Computed values

| Compound | Case | Method | Remark | TS energy vs. gas-phase reactant [eV] |
|---|---|---|---|---|
| (CH3)3CNH2* dissociation into CH3C(CH2)(CH3)NH2* + H* on the Mo(110) surface at an acac coverage of 2.3 nm⁻² | 1.75 nm² cell, acac: acetylacetonate | r²SCAN+rVV10//rev-vdW-DF2 | the same calculation in rev-vdW-DF2 missed its lab check on clean surfaces' barriers; the layer has a lower arrangement that the search missed; any barrier to entering the layer is left out | -0.28 |